Calculated properties

| Crystal | Space group | System | Method | Remark | Result |
|---|---|---|---|---|---|
| In₂BAs₃ | P3m1 | - | PBE | - | a 4.060 Å; c lattice constant 10.15 Å; crystallographic density D_x 5.330 g/cm3; mean distance to the closest neighbouring atom 2.385 Å; minimum atomic pair distance r_min 2.061 Å |
| BiSbSTe₂ | C2/m | - | MACE-MPA-0+D3(BJ) (machine-learned potential) | - | wavenumber of the lowest-lying optical phonon at the Brillouin zone centre (negative if imaginary) 46.02 1/cm |
| (112̄0)-oriented CoAg surface | P6̄m2 | 5.3 Å thick film | LDA | - | vacuum work function 4.67 eV |
| InAlSn₂O₆ | R3 | neutral Inᵢ, 40-site supercell, all Δμ = 0 relative to the elemental phases | WC | doubtful: it includes the strain energy of another functional's geometry | E_form 3.04 eV |